Relaxed structures from a DFT study of Al(C2H5)3 adsorbed on Al-terminated Al3Ta(110) precovered with 15.1 F per nm²

They can include metastable forms and reference structures, such as a clean host or a free molecule. Learned potentials proposed many of the starting structures, and made any amorphous part.

A slab (Al67C6F21H15Ta18), relaxed in rev-vdW-DF2 with the first 48 atoms held:
127
Lattice="10.8783 0 0 -2.7196 12.8247 0 0 0 30" pbc="T T F"
Al 1.36 2.138 6
Al 4.079 2.138 6
Al 6.799 2.138 6
Al 9.518 2.138 6
Al -1.36 6.412 6
Al 1.36 6.412 6
Al 4.079 6.412 6
Al 6.799 6.412 6
Al -1.36 10.687 6
Al 1.36 10.687 6
Al 4.079 10.687 6
Al 6.799 10.687 6
Al 0 0 7.36
Ta 2.72 0 7.36
Al 5.439 0 7.36
Ta 8.159 0 7.36
Ta 0 4.275 7.36
Al 2.72 4.275 7.36
Ta 5.439 4.275 7.36
Al 8.159 4.275 7.36
Al 0 8.55 7.36
Ta 2.72 8.55 7.36
Al 5.439 8.55 7.36
Ta 8.159 8.55 7.36
Al 1.36 2.138 8.72
Al 4.079 2.138 8.72
Al 6.799 2.138 8.72
Al 9.518 2.138 8.72
Al -1.36 6.412 8.72
Al 1.36 6.412 8.72
Al 4.079 6.412 8.72
Al 6.799 6.412 8.72
Al -1.36 10.687 8.72
Al 1.36 10.687 8.72
Al 4.079 10.687 8.72
Al 6.799 10.687 8.72
Ta 0 0 10.079
Al 2.72 0 10.079
Ta 5.439 0 10.079
Al 8.159 0 10.079
Al 0 4.275 10.079
Ta 2.72 4.275 10.079
Al 5.439 4.275 10.079
Ta 8.159 4.275 10.079
Ta 0 8.55 10.079
Al 2.72 8.55 10.079
Ta 5.439 8.55 10.079
Al 8.159 8.55 10.079
Al 6.798 2.131 11.437
Al 1.34 6.395 11.419
Al 1.365 10.667 11.448
Al 1.367 2.113 11.479
Al 4.096 2.092 11.452
Al 9.517 2.155 11.512
Al 4.066 6.355 11.509
Al -1.374 10.686 11.479
Al 6.795 10.724 11.47
Al 6.806 6.418 11.591
Al 9.494 6.443 11.568
Al 4.082 10.686 11.626
Ta 8.172 0.077 12.71
Ta 5.456 4.205 12.716
Ta 0.009 4.293 12.702
Ta 8.176 8.628 12.684
Ta -0.04 12.767 12.738
Al 2.717 4.201 12.811
Al 0.043 8.466 12.8
Ta 2.693 8.464 12.78
Al 5.338 8.479 12.832
Al 8.176 4.193 12.901
Al 2.727 12.734 12.93
Al 8.124 12.823 12.859
F 6.596 9.015 14.077
Al 3.859 2 14.213
Al 6.682 2.13 14.184
Al 1.288 6.344 14.155
Al 1.27 10.705 14.209
F 0.515 2.881 14.326
F -1.774 9.354 14.428
F 4.632 5.158 14.729
Al -1.362 11.203 14.841
Al 6.107 11.393 14.828
Al 6.58 5.541 14.896
Al 3.864 6.894 14.935
Al 1.282 1.342 14.958
Al -1.113 5.351 14.999
Al 9.031 1.152 15.084
F 8.208 6.346 15.111
Al 3.556 9.559 15.051
F 5.277 1.801 15.373
F -0.05 6.774 15.402
F 5.694 7.052 15.404
F 7.779 11.046 15.481
F 7.849 2.35 15.649
F 2.433 6.004 15.591
F 0.065 10.405 15.62
F 2.527 10.883 15.645
F 2.672 2.272 15.654
F 5.082 10.233 15.729
F 10.566 1.429 15.942
F -1.179 12.64 16.002
F 5.919 12.618 16.223
F 3.609 8.212 16.252
F 9.703 4.435 16.396
F 6.642 4.705 16.416
H 7.445 7.558 17.424
H 3.839 4.474 17.513
H 4.277 6.17 17.798
H 6.278 2.133 17.967
H 8.802 2.74 18.154
C 4.348 5.15 18.226
Al 6.276 4.646 18.324
C 7.303 7.463 18.513
H 8.569 5.695 18.735
H 6.279 7.806 18.735
C 6.698 2.749 18.785
C 8.18 2.432 19.008
C 7.551 6.032 19.002
H 7.992 8.188 18.982
H 8.356 1.354 19.174
H 2.553 5.415 19.485
C 3.614 5.127 19.575
H 6.108 2.495 19.685
H 8.574 2.96 19.89
H 3.636 4.123 20.027
H 7.494 5.991 20.105
H 4.074 5.818 20.299

A slab (Al67C6F21H15Ta18), relaxed in rev-vdW-DF2 with the first 48 atoms held:
127
Lattice="10.8783 0 0 -2.7196 12.8247 0 0 0 30" pbc="T T F"
Al 1.36 2.138 6
Al 4.079 2.138 6
Al 6.799 2.138 6
Al 9.518 2.138 6
Al -1.36 6.412 6
Al 1.36 6.412 6
Al 4.079 6.412 6
Al 6.799 6.412 6
Al -1.36 10.687 6
Al 1.36 10.687 6
Al 4.079 10.687 6
Al 6.799 10.687 6
Al 0 0 7.36
Ta 2.72 0 7.36
Al 5.439 0 7.36
Ta 8.159 0 7.36
Ta 0 4.275 7.36
Al 2.72 4.275 7.36
Ta 5.439 4.275 7.36
Al 8.159 4.275 7.36
Al 0 8.55 7.36
Ta 2.72 8.55 7.36
Al 5.439 8.55 7.36
Ta 8.159 8.55 7.36
Al 1.36 2.138 8.72
Al 4.079 2.138 8.72
Al 6.799 2.138 8.72
Al 9.518 2.138 8.72
Al -1.36 6.412 8.72
Al 1.36 6.412 8.72
Al 4.079 6.412 8.72
Al 6.799 6.412 8.72
Al -1.36 10.687 8.72
Al 1.36 10.687 8.72
Al 4.079 10.687 8.72
Al 6.799 10.687 8.72
Ta 0 0 10.079
Al 2.72 0 10.079
Ta 5.439 0 10.079
Al 8.159 0 10.079
Al 0 4.275 10.079
Ta 2.72 4.275 10.079
Al 5.439 4.275 10.079
Ta 8.159 4.275 10.079
Ta 0 8.55 10.079
Al 2.72 8.55 10.079
Ta 5.439 8.55 10.079
Al 8.159 8.55 10.079
Al 6.798 2.131 11.437
Al 1.34 6.395 11.419
Al 1.365 10.667 11.448
Al 1.367 2.113 11.479
Al 4.096 2.092 11.452
Al 9.517 2.155 11.512
Al 4.066 6.355 11.509
Al -1.374 10.686 11.479
Al 6.795 10.723 11.471
Al 6.806 6.418 11.59
Al 9.494 6.443 11.568
Al 4.082 10.686 11.626
Ta 8.172 0.077 12.709
Ta 5.456 4.205 12.716
Ta 0.009 4.292 12.703
Ta 8.176 8.627 12.684
Ta -0.04 12.767 12.738
Al 2.717 4.2 12.811
Al 0.043 8.467 12.8
Ta 2.693 8.463 12.78
Al 5.337 8.478 12.832
Al 8.175 4.195 12.901
Al 2.727 12.734 12.93
Al 8.124 12.823 12.859
F 6.596 9.009 14.078
Al 3.859 1.999 14.212
Al 6.682 2.13 14.182
Al 1.286 6.344 14.155
Al 1.27 10.705 14.209
F 0.515 2.88 14.326
F -1.775 9.353 14.428
F 4.63 5.157 14.727
Al -1.362 11.202 14.841
Al 6.106 11.393 14.828
Al 6.578 5.537 14.901
Al 3.864 6.893 14.934
Al 1.282 1.341 14.958
Al -1.113 5.349 15.002
Al 9.032 1.151 15.083
F 8.206 6.341 15.118
Al 3.555 9.557 15.052
F 5.277 1.802 15.372
F -0.052 6.774 15.402
F 5.692 7.047 15.41
F 7.777 11.046 15.481
F 7.851 2.352 15.646
F 2.431 6.005 15.589
F 0.064 10.404 15.619
F 2.526 10.882 15.646
F 2.672 2.27 15.654
F 5.082 10.232 15.728
F 10.567 1.428 15.943
F -1.18 12.639 16.002
F 5.918 12.619 16.222
F 3.609 8.21 16.253
F 9.707 4.434 16.4
F 6.639 4.697 16.418
H 3.832 4.404 17.434
H 7.394 7.526 17.47
H 4.22 6.096 17.802
H 6.282 2.084 17.933
H 8.796 2.73 18.146
C 4.304 5.061 18.189
Al 6.24 4.594 18.318
C 7.225 7.421 18.555
C 6.687 2.698 18.76
H 8.508 5.668 18.794
H 6.191 7.747 18.752
C 8.172 2.4 18.99
C 7.48 5.989 19.039
H 7.89 8.152 19.048
H 8.364 1.323 19.142
H 2.466 5.228 19.402
C 3.53 4.961 19.512
H 6.095 2.427 19.653
H 8.551 2.922 19.883
H 3.563 3.939 19.92
H 7.396 5.939 20.14
H 3.95 5.629 20.281

A slab (Al67C6F21H15Ta18), relaxed in rev-vdW-DF2 with the first 48 atoms held:
127
Lattice="10.8783 0 0 -2.7196 12.8247 0 0 0 30" pbc="T T F"
Al 1.36 2.138 6
Al 4.079 2.138 6
Al 6.799 2.138 6
Al 9.518 2.138 6
Al -1.36 6.412 6
Al 1.36 6.412 6
Al 4.079 6.412 6
Al 6.799 6.412 6
Al -1.36 10.687 6
Al 1.36 10.687 6
Al 4.079 10.687 6
Al 6.799 10.687 6
Al 0 0 7.36
Ta 2.72 0 7.36
Al 5.439 0 7.36
Ta 8.159 0 7.36
Ta 0 4.275 7.36
Al 2.72 4.275 7.36
Ta 5.439 4.275 7.36
Al 8.159 4.275 7.36
Al 0 8.55 7.36
Ta 2.72 8.55 7.36
Al 5.439 8.55 7.36
Ta 8.159 8.55 7.36
Al 1.36 2.138 8.72
Al 4.079 2.138 8.72
Al 6.799 2.138 8.72
Al 9.518 2.138 8.72
Al -1.36 6.412 8.72
Al 1.36 6.412 8.72
Al 4.079 6.412 8.72
Al 6.799 6.412 8.72
Al -1.36 10.687 8.72
Al 1.36 10.687 8.72
Al 4.079 10.687 8.72
Al 6.799 10.687 8.72
Ta 0 0 10.079
Al 2.72 0 10.079
Ta 5.439 0 10.079
Al 8.159 0 10.079
Al 0 4.275 10.079
Ta 2.72 4.275 10.079
Al 5.439 4.275 10.079
Ta 8.159 4.275 10.079
Ta 0 8.55 10.079
Al 2.72 8.55 10.079
Ta 5.439 8.55 10.079
Al 8.159 8.55 10.079
Al 6.798 2.132 11.443
Al 1.339 6.395 11.415
Al 1.367 10.669 11.447
Al 1.363 2.114 11.482
Al 4.097 2.093 11.451
Al 9.513 2.16 11.522
Al 4.064 6.355 11.506
Al -1.373 10.687 11.479
Al 6.798 10.721 11.47
Al 6.805 6.416 11.587
Al 9.494 6.445 11.567
Al 4.085 10.684 11.625
Ta 8.175 0.07 12.704
Ta 5.45 4.207 12.717
Ta 0.004 4.299 12.712
Ta 8.177 8.627 12.684
Ta -0.037 12.767 12.738
Al 2.715 4.19 12.81
Al 0.046 8.475 12.797
Ta 2.696 8.463 12.779
Al 5.341 8.47 12.831
Al 10.847 0.002 12.858
Al 8.157 4.216 12.904
Al 2.733 12.736 12.93
Al 1.322 6.349 14.14
F 6.597 9.003 14.081
Al 3.885 1.994 14.212
Al 6.7 2.152 14.198
Al 1.269 10.709 14.208
F 0.535 2.903 14.357
F -1.769 9.351 14.426
F 4.62 5.17 14.7
Al -1.359 11.203 14.843
Al 6.109 11.376 14.818
Al -1.131 5.448 14.909
Al 3.869 6.911 14.926
Al 1.294 1.347 14.96
Al 6.553 5.5 15.008
Al 9.039 1.127 15.059
F 8.186 6.372 15.106
Al 3.548 9.563 15.054
F -0.05 6.839 15.345
F 5.307 1.784 15.371
F 5.672 7.047 15.438
F 7.781 11.039 15.478
F 2.705 2.252 15.645
F 7.909 2.368 15.637
F 2.444 6.012 15.609
F 0.066 10.405 15.622
F 2.525 10.891 15.645
F 5.08 10.227 15.727
F 10.564 1.427 15.932
F -1.18 12.642 16.004
F 5.924 12.608 16.211
F 3.594 8.219 16.256
F 6.621 4.658 16.448
F 9.74 4.637 16.452
H 8.988 7.647 17.236
H 1.622 4.012 17.325
H 0.51 7.107 17.93
H 8.366 2.204 18.141
H 0.8 2.648 18.106
C 1.075 3.71 18.238
Al -0.589 4.812 18.314
C -1.564 7.68 18.289
C -0.348 6.779 18.546
H -1.359 8.74 18.521
H 7.829 4.553 18.905
H 8.448 7.38 18.9
C 8.556 2.515 19.18
C 8.723 4.029 19.289
H 2.91 3.282 19.385
H 9.448 1.973 19.53
C 1.982 3.875 19.464
H 2.285 4.924 19.607
H -0.016 6.904 19.595
H 7.702 2.148 19.777
H 8.849 4.337 20.343
H 1.478 3.555 20.39

A slab (Al67C6F21H15Ta18), relaxed in rev-vdW-DF2 with the first 48 atoms held:
127
Lattice="10.8783 0 0 -2.7196 12.8247 0 0 0 30" pbc="T T F"
Al 1.36 2.138 6
Al 4.079 2.138 6
Al 6.799 2.138 6
Al 9.518 2.138 6
Al -1.36 6.412 6
Al 1.36 6.412 6
Al 4.079 6.412 6
Al 6.799 6.412 6
Al -1.36 10.687 6
Al 1.36 10.687 6
Al 4.079 10.687 6
Al 6.799 10.687 6
Al 0 0 7.36
Ta 2.72 0 7.36
Al 5.439 0 7.36
Ta 8.159 0 7.36
Ta 0 4.275 7.36
Al 2.72 4.275 7.36
Ta 5.439 4.275 7.36
Al 8.159 4.275 7.36
Al 0 8.55 7.36
Ta 2.72 8.55 7.36
Al 5.439 8.55 7.36
Ta 8.159 8.55 7.36
Al 1.36 2.138 8.72
Al 4.079 2.138 8.72
Al 6.799 2.138 8.72
Al 9.518 2.138 8.72
Al -1.36 6.412 8.72
Al 1.36 6.412 8.72
Al 4.079 6.412 8.72
Al 6.799 6.412 8.72
Al -1.36 10.687 8.72
Al 1.36 10.687 8.72
Al 4.079 10.687 8.72
Al 6.799 10.687 8.72
Ta 0 0 10.079
Al 2.72 0 10.079
Ta 5.439 0 10.079
Al 8.159 0 10.079
Al 0 4.275 10.079
Ta 2.72 4.275 10.079
Al 5.439 4.275 10.079
Ta 8.159 4.275 10.079
Ta 0 8.55 10.079
Al 2.72 8.55 10.079
Ta 5.439 8.55 10.079
Al 8.159 8.55 10.079
Al 6.797 2.13 11.438
Al 1.341 6.394 11.419
Al 1.364 10.666 11.448
Al 1.368 2.112 11.48
Al 4.096 2.091 11.452
Al 9.519 2.152 11.509
Al 4.067 6.356 11.511
Al -1.374 10.686 11.478
Al 6.795 10.726 11.467
Al 6.805 6.419 11.598
Al 9.493 6.441 11.568
Al 4.08 10.69 11.624
Ta 8.171 0.079 12.713
Ta 5.457 4.201 12.717
Ta 0.012 4.291 12.7
Ta 8.176 8.63 12.685
Ta -0.041 12.764 12.737
Al 2.719 4.198 12.812
Al 0.043 8.457 12.802
Ta 2.693 8.465 12.779
Al 5.339 8.492 12.829
Al 8.178 4.177 12.9
Al 2.725 12.735 12.931
Al 8.122 12.819 12.86
F 6.594 9.056 14.07
Al 3.856 1.995 14.213
Al 6.674 2.131 14.197
Al 1.295 6.337 14.161
Al 1.269 10.702 14.208
F 0.506 2.876 14.323
F -1.773 9.353 14.428
F 4.642 5.164 14.729
Al -1.362 11.2 14.844
Al 6.111 11.386 14.828
Al 6.589 5.562 14.87
Al 3.867 6.901 14.904
Al 1.271 1.338 14.955
Al -1.111 5.35 14.989
Al 9.019 1.152 15.095
F 8.222 6.364 15.076
Al 3.554 9.557 15.055
F 5.266 1.796 15.381
F -0.038 6.759 15.415
F 5.699 7.078 15.354
F 7.78 11.045 15.486
F 2.662 2.263 15.645
F 2.453 6.002 15.593
F 0.064 10.403 15.621
F 2.523 10.879 15.649
F 7.832 2.342 15.672
F 5.077 10.235 15.732
F 10.56 1.429 15.946
F -1.182 12.639 16.002
F 3.62 8.201 16.245
F 5.918 12.612 16.226
F 9.679 4.421 16.376
F 6.639 4.79 16.427
H 7.443 8.032 17.008
H 3.936 4.008 17.155
H 4.46 6.378 18.058
C 7.502 7.99 18.107
C 3.793 4.3 18.208
H 8.906 6.316 18.182
H 2.723 4.546 18.325
Al 6.665 5.077 18.347
H 6.665 2.525 18.388
H 8.21 8.779 18.416
H 6.511 8.281 18.492
H 8.312 3.149 18.623
C 4.716 5.454 18.612
C 7.927 6.601 18.608
H 3.986 3.399 18.813
C 7.263 3.266 18.949
H 4.567 5.71 19.677
H 8.089 6.641 19.702
C 7.123 3.048 20.457
H 7.453 2.04 20.766
H 6.079 3.156 20.792
H 7.726 3.768 21.033

A slab (Al67C6F21H15Ta18), relaxed in rev-vdW-DF2 with the first 48 atoms held:
127
Lattice="10.8783 0 0 -2.7196 12.8247 0 0 0 30" pbc="T T F"
Al 1.36 2.138 6
Al 4.079 2.138 6
Al 6.799 2.138 6
Al 9.518 2.138 6
Al -1.36 6.412 6
Al 1.36 6.412 6
Al 4.079 6.412 6
Al 6.799 6.412 6
Al -1.36 10.687 6
Al 1.36 10.687 6
Al 4.079 10.687 6
Al 6.799 10.687 6
Al 0 0 7.36
Ta 2.72 0 7.36
Al 5.439 0 7.36
Ta 8.159 0 7.36
Ta 0 4.275 7.36
Al 2.72 4.275 7.36
Ta 5.439 4.275 7.36
Al 8.159 4.275 7.36
Al 0 8.55 7.36
Ta 2.72 8.55 7.36
Al 5.439 8.55 7.36
Ta 8.159 8.55 7.36
Al 1.36 2.138 8.72
Al 4.079 2.138 8.72
Al 6.799 2.138 8.72
Al 9.518 2.138 8.72
Al -1.36 6.412 8.72
Al 1.36 6.412 8.72
Al 4.079 6.412 8.72
Al 6.799 6.412 8.72
Al -1.36 10.687 8.72
Al 1.36 10.687 8.72
Al 4.079 10.687 8.72
Al 6.799 10.687 8.72
Ta 0 0 10.079
Al 2.72 0 10.079
Ta 5.439 0 10.079
Al 8.159 0 10.079
Al 0 4.275 10.079
Ta 2.72 4.275 10.079
Al 5.439 4.275 10.079
Ta 8.159 4.275 10.079
Ta 0 8.55 10.079
Al 2.72 8.55 10.079
Ta 5.439 8.55 10.079
Al 8.159 8.55 10.079
Al 6.798 2.131 11.443
Al 1.34 6.395 11.416
Al 1.366 10.668 11.448
Al 1.364 2.114 11.48
Al 4.097 2.093 11.452
Al 9.514 2.159 11.521
Al 4.065 6.356 11.506
Al -1.372 10.686 11.479
Al 6.797 10.722 11.47
Al 6.805 6.417 11.589
Al 9.493 6.445 11.566
Al 4.083 10.686 11.625
Ta 8.174 0.071 12.707
Ta 5.451 4.207 12.714
Ta 0.004 4.299 12.709
Ta 8.177 8.627 12.684
Ta -0.038 12.769 12.739
Al 2.715 4.189 12.81
Al 0.045 8.465 12.799
Ta 2.696 8.465 12.779
Al 5.341 8.478 12.828
Al 8.158 4.213 12.903
Al 2.732 12.74 12.931
Al 8.126 12.822 12.856
Al 1.321 6.344 14.148
F 6.596 9.009 14.08
Al 3.873 2 14.219
Al 6.697 2.15 14.201
Al 1.27 10.709 14.207
F 0.527 2.895 14.345
F -1.769 9.348 14.428
F 4.639 5.174 14.683
Al -1.359 11.199 14.842
Al 6.11 11.376 14.821
Al 1.295 1.34 14.949
Al -1.125 5.427 14.916
Al 3.881 6.913 14.916
Al 6.565 5.506 14.997
Al 9.041 1.128 15.066
F 8.201 6.367 15.121
Al 3.548 9.563 15.055
F 5.296 1.795 15.374
F -0.031 6.792 15.398
F 5.683 7.05 15.435
F 7.782 11.037 15.478
F 7.901 2.358 15.645
F 2.469 5.998 15.588
F 0.067 10.402 15.62
F 2.524 10.891 15.646
F 2.683 2.264 15.658
F 5.079 10.228 15.729
F 10.572 1.426 15.932
F -1.179 12.637 16
F 5.93 12.607 16.216
F 3.598 8.215 16.252
F 6.615 4.647 16.428
F 9.716 4.561 16.428
H 9.174 7.73 17.227
H 1.514 4.248 17.89
H 1.205 5.993 17.961
H 7.269 2.863 18.169
H 9.748 2.152 18.333
C 9.168 7.649 18.326
Al -0.982 4.707 18.362
H 7.708 6.024 18.428
C 0.993 5.035 18.469
H -0.692 7.894 18.668
H 8.505 8.451 18.698
C 8.72 6.262 18.802
C 9.301 2.911 19.002
C 7.787 2.709 19.127
H 7.532 1.694 19.48
H 7.344 3.418 19.844
C 1.508 5.07 19.911
H 8.639 6.255 19.906
H 9.79 2.762 19.982
H 2.594 5.264 19.965
H 1.33 4.117 20.433
H 1.016 5.86 20.501

A slab (Al67C6F21H15Ta18), relaxed in rev-vdW-DF2 with the first 48 atoms held:
127
Lattice="10.8783 0 0 -2.7196 12.8247 0 0 0 30" pbc="T T F"
Al 1.36 2.138 6
Al 4.079 2.138 6
Al 6.799 2.138 6
Al 9.518 2.138 6
Al -1.36 6.412 6
Al 1.36 6.412 6
Al 4.079 6.412 6
Al 6.799 6.412 6
Al -1.36 10.687 6
Al 1.36 10.687 6
Al 4.079 10.687 6
Al 6.799 10.687 6
Al 0 0 7.36
Ta 2.72 0 7.36
Al 5.439 0 7.36
Ta 8.159 0 7.36
Ta 0 4.275 7.36
Al 2.72 4.275 7.36
Ta 5.439 4.275 7.36
Al 8.159 4.275 7.36
Al 0 8.55 7.36
Ta 2.72 8.55 7.36
Al 5.439 8.55 7.36
Ta 8.159 8.55 7.36
Al 1.36 2.138 8.72
Al 4.079 2.138 8.72
Al 6.799 2.138 8.72
Al 9.518 2.138 8.72
Al -1.36 6.412 8.72
Al 1.36 6.412 8.72
Al 4.079 6.412 8.72
Al 6.799 6.412 8.72
Al -1.36 10.687 8.72
Al 1.36 10.687 8.72
Al 4.079 10.687 8.72
Al 6.799 10.687 8.72
Ta 0 0 10.079
Al 2.72 0 10.079
Ta 5.439 0 10.079
Al 8.159 0 10.079
Al 0 4.275 10.079
Ta 2.72 4.275 10.079
Al 5.439 4.275 10.079
Ta 8.159 4.275 10.079
Ta 0 8.55 10.079
Al 2.72 8.55 10.079
Ta 5.439 8.55 10.079
Al 8.159 8.55 10.079
Al 6.798 2.136 11.447
Al 1.338 6.394 11.421
Al 1.367 10.668 11.445
Al 1.365 2.112 11.476
Al 4.097 2.096 11.454
Al 9.509 2.16 11.515
Al 4.064 6.356 11.503
Al -1.373 10.686 11.48
Al 6.795 10.722 11.473
Al 6.805 6.416 11.583
Al 9.494 6.445 11.565
Al 4.082 10.687 11.632
Ta 8.175 0.079 12.707
Ta 5.451 4.213 12.715
Ta 0.001 4.291 12.705
Ta 8.177 8.625 12.684
Ta -0.038 12.767 12.734
Al 2.708 4.196 12.81
Al 0.043 8.466 12.8
Ta 2.694 8.459 12.784
Al 5.34 8.474 12.827
Al 10.845 0 12.857
Al 8.161 4.241 12.915
Al 2.733 12.75 12.928
F 6.599 8.981 14.081
Al 3.857 1.995 14.215
Al 6.688 2.157 14.21
Al 1.275 6.343 14.161
Al 1.269 10.716 14.195
F 0.51 2.867 14.314
F -1.768 9.344 14.429
F 4.602 5.155 14.666
Al -1.358 11.194 14.84
Al 6.112 11.396 14.822
Al 3.868 6.887 14.895
Al 1.284 1.334 14.96
Al -1.115 5.322 15.04
Al 6.566 5.465 15.033
Al 3.55 9.564 15.037
Al 9.038 1.151 15.086
F 8.2 6.281 15.196
F 5.275 1.791 15.364
F -0.057 6.76 15.411
F 5.673 7.021 15.403
F 7.78 11.037 15.473
F 2.438 6.025 15.59
F 0.077 10.401 15.611
F 2.543 10.922 15.598
F 2.669 2.268 15.65
F 7.86 2.338 15.663
F 5.078 10.231 15.706
F 10.576 1.416 15.943
F -1.173 12.628 16
F 5.924 12.611 16.218
F 3.616 8.229 16.29
F 9.805 4.366 16.406
F 6.534 4.58 16.443
H 4.439 5.445 17.41
H 6.454 8.461 17.363
H 1.649 9.488 17.875
H 2.931 10.643 18.3
H 5.607 10.708 18.334
H 2.964 5.61 18.362
C 4.046 5.83 18.366
C 6.128 8.569 18.414
Al 4.319 7.777 18.623
C 2.213 9.918 18.718
H 7.311 10.412 18.723
C 6.287 10.028 18.872
H 6.828 7.924 18.981
H 1.491 10.5 19.314
H 4.55 3.957 19.422
C 4.737 5.04 19.499
H 5.829 5.177 19.474
C 2.912 8.827 19.548
H 2.154 8.13 19.948
H 6.057 10.142 19.943
H 3.381 9.296 20.433
H 4.387 5.355 20.496

A slab (Al67C6F21H15Ta18), relaxed in rev-vdW-DF2 with the first 48 atoms held:
127
Lattice="10.8783 0 0 -2.7196 12.8247 0 0 0 30" pbc="T T F"
Al 1.36 2.138 6
Al 4.079 2.138 6
Al 6.799 2.138 6
Al 9.518 2.138 6
Al -1.36 6.412 6
Al 1.36 6.412 6
Al 4.079 6.412 6
Al 6.799 6.412 6
Al -1.36 10.687 6
Al 1.36 10.687 6
Al 4.079 10.687 6
Al 6.799 10.687 6
Al 0 0 7.36
Ta 2.72 0 7.36
Al 5.439 0 7.36
Ta 8.159 0 7.36
Ta 0 4.275 7.36
Al 2.72 4.275 7.36
Ta 5.439 4.275 7.36
Al 8.159 4.275 7.36
Al 0 8.55 7.36
Ta 2.72 8.55 7.36
Al 5.439 8.55 7.36
Ta 8.159 8.55 7.36
Al 1.36 2.138 8.72
Al 4.079 2.138 8.72
Al 6.799 2.138 8.72
Al 9.518 2.138 8.72
Al -1.36 6.412 8.72
Al 1.36 6.412 8.72
Al 4.079 6.412 8.72
Al 6.799 6.412 8.72
Al -1.36 10.687 8.72
Al 1.36 10.687 8.72
Al 4.079 10.687 8.72
Al 6.799 10.687 8.72
Ta 0 0 10.079
Al 2.72 0 10.079
Ta 5.439 0 10.079
Al 8.159 0 10.079
Al 0 4.275 10.079
Ta 2.72 4.275 10.079
Al 5.439 4.275 10.079
Ta 8.159 4.275 10.079
Ta 0 8.55 10.079
Al 2.72 8.55 10.079
Ta 5.439 8.55 10.079
Al 8.159 8.55 10.079
Al 6.798 2.138 11.447
Al 1.338 6.394 11.422
Al 1.367 10.669 11.444
Al 1.365 2.112 11.476
Al 4.097 2.096 11.453
Al 9.51 2.162 11.515
Al 4.063 6.357 11.499
Al -1.373 10.685 11.482
Al 6.795 10.722 11.476
Al 6.806 6.414 11.58
Al 9.495 6.445 11.564
Al 4.084 10.686 11.629
Ta 8.175 0.081 12.707
Ta 5.45 4.215 12.716
Ta 0.002 4.291 12.706
Ta 8.177 8.622 12.684
Ta -0.037 12.768 12.734
Al 2.71 4.198 12.812
Al 0.045 8.463 12.802
Ta 2.694 8.462 12.774
Al 5.338 8.462 12.829
Al 10.846 0.001 12.855
Al 8.161 4.243 12.914
Al 2.733 12.748 12.928
F 6.6 8.953 14.083
Al 3.859 1.999 14.213
Al 6.689 2.16 14.206
Al 1.288 6.341 14.169
Al 1.279 10.713 14.194
F 0.515 2.866 14.314
F -1.768 9.343 14.431
F 4.598 5.172 14.662
Al -1.358 11.189 14.839
Al 6.108 11.407 14.82
Al 3.866 6.911 14.929
Al 1.288 1.33 14.956
Al -1.113 5.32 15.036
Al 6.546 5.458 15.048
Al 3.565 9.579 15.027
Al 9.042 1.158 15.082
F 8.19 6.258 15.186
F 5.279 1.788 15.362
F -0.058 6.76 15.408
F 5.666 7.015 15.453
F 7.775 11.044 15.456
F 2.447 6.021 15.613
F 0.086 10.401 15.602
F 2.542 10.905 15.626
F 2.672 2.263 15.652
F 7.863 2.345 15.662
F 5.096 10.233 15.717
F -0.299 1.419 15.942
F -1.174 12.624 15.999
F 3.595 8.245 16.235
F 5.93 12.619 16.222
F 9.798 4.381 16.416
F 6.501 4.582 16.466
H 7.19 8.488 16.997
H -1.396 9.566 17.51
H 8.334 7.37 17.702
C 7.74 8.277 17.932
H 5.182 5.872 18.18
C 8.691 9.437 18.268
H 8.152 10.395 18.351
H 4.155 7.266 18.483
C 4.906 6.606 18.959
H -1.673 9.282 19.229
Al 6.485 7.725 19.364
H 3.372 5.311 19.874
C 4.268 5.886 20.159
H 4.969 5.178 20.626
H 6.484 10.533 20.639
H 3.963 6.596 20.943
C 6.762 8.414 21.195
H 4.993 9.734 21.168
C 6.079 9.792 21.347
H 7.837 8.513 21.425
H 6.353 7.717 21.945
H 6.211 10.214 22.357
